Computed values

With PBE0-D3(BJ)//ωB97X-D3(BJ), we obtain for the gas-phase ion-pair formation e⁻ + Si(O)Me2 → Si(O)Me⁻ + CH3⁺ + e⁻ (remark: not checked against measurements) a 0 K thermochemical threshold energy of 11.77 eV.